{"compound": "pristine InP (110) facet", "system": "F atom (in F3S, which has no bond to the surface; bonded to S; F-S 1.53 Å) of reacted SF6 (split into F3S (with no bond to the surface), 2 × F (on In) and F (on P)), surface concentration Γ = 0.68 nm⁻²", "method": "r2SCAN ΔSCF on r2SCAN+rVV10 geometries", "remark": "not checked against measurements; other products may be lower; less sure, as electrons probably drifted into a level that the hole pulls down; a charge-transfer final state, so the main line may lie higher", "F 1s core-level shift (CLS) from the line of F bound to S in gas-phase SF6 [eV]": -1.61, "final-state relaxation contribution to the F 1s chemical shift from fluorine bonded to sulfur in the free SF6 molecule [eV]": -2.45}
{"compound": "pristine AlN (10-10) facet", "system": "F atom (bonded to C, and to Al of the surface; F-C 1.43 Å, F-surface Al 1.97 Å) of intact adsorbed hexafluoroacetylacetone (enol), surface concentration Γ = 1.08 nm⁻²", "method": "PBEsol ΔSCF on r2SCAN+rVV10 geometries", "remark": "not checked against measurements; at best metastable, as a reacted form is lower", "F 1s binding energy shift with respect to F bonded to C in Hhfac vapor, average of 3 like atoms [eV]": -0.67}
{"compound": "β-Si3N4(0001) with 6.0 NH2 and 6.0 NH per nm²", "system": "F atom (bonded to C; 1.7 Å above the adsorbate-free surface's top heavy atom; one of 3 alike) of intact adsorbed hexafluoroacetylacetone (enol), coverage 0.67 per nm²", "method": "PBEsol ΔSCF on r2SCAN+rVV10 geometries", "remark": "not checked against measurements; at best metastable, as a reacted form is lower", "F 1s binding energy shift with respect to F bonded to C in Hhfac vapor, average of 3 like atoms [eV]": -2.78}
{"compound": "0.25 ML O(fcc)/Ir(111)-(2×2)", "system": "F atom (bonded to Ir of the surface; one of 3 alike) of reacted ClF3 (split into Cl (on Ir) and 3 × F (on Ir)), surface concentration Γ = 0.98 nm⁻²", "method": "r2SCAN ΔSCF on r2SCAN+rVV10 geometries", "remark": "not checked against measurements; other products may be lower", "ΔE_B(F 1s) + Φ(adsorbate-free surface), relative to the average over 3 F bonded to Cl in gaseous ClF3 [eV]": -5.63, "initial-state part of the F 1s shift (relative to F bonded to Cl in gaseous ClF3, a mean over 3 such atoms, after adding the adsorbate-free surface's work function) [eV]": -2.27, "final-state (screening) part of the F 1s shift (relative to F bonded to Cl in gaseous ClF3, a mean over 3 such atoms, after adding the adsorbate-free surface's work function) [eV]": -3.36}
{"compound": "clean Al(111)", "system": "F atom (in F4Mo; bonded to Mo, and to Al of the surface; one of 3 alike) of reacted MoF6 (split into F4Mo (on Al) and 2 × F (on Al)), surface concentration Γ = 0.91 nm⁻²", "method": "PBEsol ΔSCF on r2SCAN+rVV10 geometries", "remark": "not checked against measurements; other products may be lower", "ΔBE(F 1s) vs. F bonded to Mo in MoF6(g) (adsorbate-free surface work function Φ added) [eV]": -3.83}
{"compound": "bare Ru(0001)", "system": "F atom (bonded to S, and to Ru of the surface; one of 2 alike) of intact adsorbed SF4, coverage 0.99 per nm²", "method": "r2SCAN ΔSCF on r2SCAN+rVV10 geometries", "remark": "not checked against measurements; at best metastable, as a reacted form is lower", "ΔE_B(F 1s) + Φ(adsorbate-free surface), relative to gaseous SF4 F bonded to S at 1.66 Å [eV]": -3.93, "initial-state part of the F 1s shift (relative to F bonded to S in gaseous SF4, F-S 1.66 Å, after adding the adsorbate-free surface's work function) [eV]": -0.15, "final-state (screening) part of the F 1s shift (relative to F bonded to S in gaseous SF4, F-S 1.66 Å, after adding the adsorbate-free surface's work function) [eV]": -3.78}
{"compound": "hydroxylated monoclinic HfO2(-111), with 2.3 terminal OH and 2.3 bridging OH per nm²", "system": "F atom (bonded to Hf of the surface; accepting an H bond from O) of reacted SiMe3F (split into C3H9Si (on O) and F (on Hf)), coverage 0.76 per nm²", "method": "PBEsol ΔSCF on r2SCAN+rVV10 geometries", "remark": "not checked against measurements; other products may be lower", "core-level F 1s binding-energy shift (relative to F bonded to Si in gaseous SiMe3F) [eV]": -2.56}
{"compound": "α-cristobalite SiO2(101) with 2.4 OSiMe3 and 2.4 OH per nm²", "system": "F atom (bonded to Ta) of intact adsorbed TaF5, coverage 0.61 per nm²", "method": "HSE06 ΔSCF on r2SCAN+rVV10 geometries", "remark": "not checked against measurements; one of several forms of this termination", "F 1s core-electron binding-energy shift relative to molecular TaF5 in the gas phase, F bound to Ta, mean over 5 atoms [eV]": -1.59}
{"compound": "pristine TiN (100) facet", "system": "F atom (bonded to Ta) of intact adsorbed TaF5, surface concentration Γ = 0.86 nm⁻²", "method": "PBEsol ΔSCF on r2SCAN+rVV10 geometries", "remark": "not checked against measurements", "ΔE_B(F 1s) + Φ(adsorbate-free surface), relative to the average over 5 F bonded to Ta in gaseous TaF5 [eV]": -5.29}
{"compound": "sphalerite-type ZnS(110) with one H2S for each top-layer Zn, one third of them dissociated into SH and H", "system": "F atom (in F5W; bonded to W; F-W 1.88 Å) of the adsorbed product of the step S-H* + WF6 → S-WF5* + HF, surface concentration Γ = 0.82 nm⁻²", "method": "r2SCAN ΔSCF on r2SCAN+rVV10 geometries", "remark": "not checked against measurements; the surface is metastable, as it has a lower form; the product may have lower forms; less sure, as electrons probably drifted into a level that the hole pulls down", "F 1s core-level shift (CLS) from the line of F bound to W in gas-phase WF6 [eV]": -4.25, "final-state relaxation contribution to the F 1s chemical shift from fluorine bonded to tungsten in the free WF6 molecule [eV]": -1.96}
{"compound": "α-quartz GeO2", "space_group": "P3_121, No. 152", "system": "Y_Ge–F_O, charge 0, atom: F with 1 Ge at 1.82 Å and 1 Y at 2.21 Å, part of the defect", "method": "PBEsol ΔSCF on r2SCAN geometries", "remark": "such values missed their lab check, which had only other elements", "F 1s core-level shift with respect to F_O in the +1 charge state [eV]": -1.26}
{"compound": "alpha-Al2O3", "system": "Y_Al–F_O, charge +1, atom: F with 3 Al at 1.93 to 2.20 Å and 1 Y at 2.39 Å, part of the defect", "method": "r2SCAN ΔSCF", "remark": "such values missed their lab check, which had only other elements", "F 1s core-level shift with respect to F_O in the +1 charge state [eV]": -0.24, "initial-state F 1s binding-energy shift with respect to the F_O defect with charge +1 [eV]": -0.22, "final-state contribution to the F 1s core-level shift relative to F on the O site in charge state +1 [eV]": -0.02}
{"compound": "bare Co(0001)", "system": "F atom (bonded to W, and to Co of the surface; F-W 1.94 Å, F-surface Co 2.14 Å; one of 2 alike) of intact adsorbed WF6, coverage 1.19 per nm²", "method": "RPBE ΔSCF on r2SCAN+rVV10 geometries", "remark": "not checked against measurements; partly dissociated, with a bond stretched by over 18%", "ΔBE(F 1s) vs. F bonded to W in WF6(g) (adsorbate-free surface work function Φ added) [eV]": -4.04}
{"compound": "amorphous InGaZnO4 with 6.9 OH groups/nm²", "system": "F atom (in a molecule with no bond to the surface; bonded to H; accepting 2 H bonds from O, donating an H bond to O) of intact adsorbed HF, surface concentration Γ = 0.86 nm⁻²", "method": "PBEsol ΔSCF on r2SCAN+rVV10 geometries", "remark": "not checked against measurements; one small patch, and a learned potential made the glass; the surface is metastable, as it has a lower form; at best metastable, as a reacted form is lower; a bond of the surface opens", "F 1s core-level shift (CLS) from the line of F bound to H in gas-phase HF [eV]": -4.88}
{"compound": "beta-Ga2O3", "system": "F_O–Ca_Ga, charge 0, on the O site with 3 Ga at 1.84 to 1.94 Å and the Ga site with 6 O at 1.94 to 2.07 Å, atom: F with 2 Ga at 1.91 to 2.15 Å and 1 Ca at 2.25 Å, part of the defect", "method": "r2SCAN ΔSCF", "remark": "such values missed their lab check, which had only other elements", "F 1s core-level shift with respect to F_O in the +1 charge state [eV]": -0.34, "initial-state F 1s binding-energy shift with respect to the F_O defect with charge +1 [eV]": -0.56, "final-state contribution to the F 1s core-level shift relative to F on the O site in charge state +1 [eV]": 0.22}
{"compound": "m-ZrO2", "system": "Sr_Zr–F_O, charge -1, on the O site with 3 Zr at 2.05 to 2.16 Å, atom: F with 2 Zr at 2.09 to 2.23 Å, 1 Sr at 2.31 Å and 3 O at 2.45 to 2.69 Å, part of the defect", "method": "HSE06 ΔSCF on r2SCAN geometries", "remark": "such values missed their lab check, which had only other elements", "F 1s core-level shift with respect to F_O in the +1 charge state [eV]": -0.68}